With r²SCAN+rVV10, we obtain for orthorhombic Cl2O2S (space group Fdd2) a density of 2.16 g/cm³, an energy above the lowest-energy combination of other phases of -78 meV per atom and a cohesive energy per atom of 3.15 eV per atom.
Calculations on H20Si17O7F14 (space group P1) with r²SCAN+rVV10 yield a density of 1.71 g/cm³, an energy above the lowest-energy combination of other phases of 32 meV per atom and a cohesive energy per atom of 4.32 eV per atom.
With r2SCAN, we obtain for tetragonal HgBeF4 (mercury beryllium fluoride) (space group I4_1/a) a density of 7.07 g/cm³, an energy above the lowest-energy combination of other phases of 8 meV per atom and a cohesive energy per atom of 3.85 eV per atom.
Calculations on orthorhombic BaZnH (barium zinc hydride) (space group Cmcm) with r²SCAN+rVV10 yield a density of 4.47 g/cm³, a cohesive energy per atom of 2.42 eV per atom and a D(EF) of 0.46 per eV per atom.
Calculations on tetragonal GeMgN2 (space group I-42d) with r2SCAN yield a density of 4.39 g/cm³. Experiment gives GeMgN2 (Pna21) a density of 4.41 g/cm³ (X-ray density, X-ray powder diffraction).
Calculations on tetragonal Ti-Rh compound Ti2Rh (space group I4/mmm) with r2SCAN yield a density of 7.23 g/cm³, a cohesive energy per atom of 5.60 eV per atom and a D(EF) of 0.40 per eV per atom. Experimentally, Ti2Rh (phase not stated) has a density of 6.76 g/cm³.
With r2SCAN, we obtain for orthorhombic ZrPdP (zirconium palladium phosphide) (space group Pnma) a density of 7.95 g/cm³, an energy above the lowest-energy combination of other phases of 27 meV per atom, a cohesive energy per atom of 5.55 eV per atom and a D(EF) of 0.45 per eV per atom.
With r²SCAN+rVV10, we obtain for orthorhombic SrI2 (strontium iodide) (space group Pbcn) a density of 4.09 g/cm³ and a cohesive energy per atom of 3.53 eV per atom. In the lab, SrI2 (Pbca) shows a density of 4.55 g/cm³ and a cohesive energy of 234.3 kcal/mol (298 K).
Calculations on orthorhombic Ba-Sr compound BaSr2 (space group Cmcm) with r2SCAN yield a density of 2.88 g/cm³.
With r2SCAN, we obtain for tetragonal Li-Y compound Li9Y (space group P4/nmm) a density of 1.13 g/cm³, an energy above the lowest-energy combination of other phases of 17 meV per atom, a cohesive energy per atom of 1.82 eV per atom and a D(EF) of 0.53 per eV per atom.
Calculations on tetragonal Cs-Ga compound CsGa3 (space group I-4m2) with r2SCAN yield a density of 5.46 g/cm³, an energy above the lowest-energy combination of other phases of -39 meV per atom and a cohesive energy per atom of 2.53 eV per atom.
Calculations on tetragonal Mg-Ga compound MgGa2 (space group I4/mmm) with r2SCAN yield a density of 4.95 g/cm³, a cohesive energy per atom of 2.48 eV per atom and a D(EF) of 0.354 per eV per atom.
With r2SCAN, we obtain for Mg2VN3 (space group Cmc21) a density of 3.27 g/cm³, an energy above the lowest-energy combination of other phases of -120 meV per atom and a cohesive energy per atom of 4.90 eV per atom.
With r2SCAN, we obtain for tetragonal O4TiZn2 a density of 5.34 g/cm³, an energy above the lowest-energy combination of other phases of 12 meV per atom and a cohesive energy per atom of 5.07 eV per atom. Measurements on O4TiZn2 (spinel, Fd-3m) find a density of 5.12 g/cm³.
Calculations on orthorhombic Cl4O2RbTa2 (space group Pmm2) with r²SCAN+rVV10 yield a density of 5.19 g/cm³, an energy above the lowest-energy combination of other phases of 162 meV per atom, a cohesive energy per atom of 5.25 eV per atom and a D(EF) of 0.17 per eV per atom.
With r²SCAN+rVV10, we obtain for Ag2HgI4 (space group P-42m) a density of 5.98 g/cm³, an energy above the lowest-energy combination of other phases of 9 meV per atom and a cohesive energy per atom of 2.13 eV per atom. Experimentally, Ag2HgI4 (I-4) has a density of 6.02 g/cm³.
Calculations on trigonal NiPdSb2 (nickel palladium antimonide) (space group P-3m1) with r²SCAN+rVV10 yield a density of 9.12 g/cm³, a cohesive energy per atom of 4.09 eV per atom and a D(EF) of 0.389 per eV per atom.
With r²SCAN+rVV10, we obtain for trigonal GeInTe (space group P-3m1) a density of 5.62 g/cm³, an energy above the lowest-energy combination of other phases of 37 meV per atom, a cohesive energy per atom of 3.33 eV per atom and a D(EF) of 0.01 per eV per atom.
With r2SCAN, we obtain for hexagonal BaLaAgCl6 (barium lanthanum silver chloride) (space group P-6) a density of 4.21 g/cm³, an energy above the lowest-energy combination of other phases of 13 meV per atom and a cohesive energy per atom of 4.20 eV per atom.
Calculations on NaCl-type BrK with r²SCAN+rVV10 yield a density of 2.83 g/cm³, an energy above the lowest-energy combination of other phases of -303 meV per atom and a cohesive energy per atom of 3.18 eV per atom. In experiments on it, the density is 2.75 g/cm³ (NaCl type, 293 K, X-ray) and the cohesive energy is 3.05 eV per atom.
Calculations on BaNi2Si (space group P63/mmc) with PBEsol yield a density of 6.11 g/cm³ and a D(EF) of 0.77 per eV per atom.
With r2SCAN, we obtain for calcite-type AlBO3 (space group R-3c) a density of 3.60 g/cm³, an energy above the lowest-energy combination of other phases of 1 meV per atom and a cohesive energy per atom of 6.62 eV per atom.
Calculations on tetragonal Mg-Pd-In compound Mg2PdIn2 (space group P4/mmm) with r²SCAN+rVV10 yield a density of 6.34 g/cm³, an energy above the lowest-energy combination of other phases of 37 meV per atom, a cohesive energy per atom of 3.02 eV per atom and a D(EF) of 0.28 per eV per atom.
With r²SCAN+rVV10, we obtain for CsRb2Ag3Sb2 (space group R-3m) a density of 5.38 g/cm³ and a cohesive energy per atom of 2.61 eV per atom.
With r2SCAN, we obtain for monoclinic ordered SrHf0.5Ti0.5O3 (space group P2_1/c) a density of 6.46 g/cm³, an energy above the lowest-energy combination of other phases of 12 meV per atom and a cohesive energy per atom of 6.71 eV per atom.
Calculations on monoclinic NbTe2 (niobium telluride) (space group C2/m) with vdW-DF3-opt2 yield a density of 7.36 g/cm³ and a D(EF) of 0.519 per eV per atom. As measured, NbTe2 (hexagonal) has a density of 7.6 g/cm³ (298 K).
Calculations on hexagonal AsBNb2 (space group P-6m2) with r2SCAN yield a density of 7.21 g/cm³, a cohesive energy per atom of 5.84 eV per atom and a D(EF) of 0.552 per eV per atom.
Calculations on triclinic ClO12Re3Sr2 (space group P-1) with r2SCAN yield a density of 4.58 g/cm³, an energy above the lowest-energy combination of other phases of 23 meV per atom and a cohesive energy per atom of 5.65 eV per atom.
With r2SCAN, we obtain for trigonal Li3ScAs2 (lithium scandium arsenide) (space group P-3m1) a density of 3.74 g/cm³, an energy above the lowest-energy combination of other phases of 25 meV per atom and a cohesive energy per atom of 3.47 eV per atom.
With r²SCAN+rVV10, we obtain for rhombohedral Ca2ClSb (space group R-3m) a density of 3.35 g/cm³, an energy above the lowest-energy combination of other phases of 129 meV per atom and a cohesive energy per atom of 3.87 eV per atom.
Calculations on monoclinic O5TeTh (space group C2/c) with r2SCAN yield a density of 7.03 g/cm³, an energy above the lowest-energy combination of other phases of -38 meV per atom and a cohesive energy per atom of 5.57 eV per atom.
Calculations on monoclinic GeO4W (space group P2/c) with r²SCAN+rVV10 yield a density of 6.55 g/cm³, an energy above the lowest-energy combination of other phases of 157 meV per atom and a cohesive energy per atom of 5.86 eV per atom.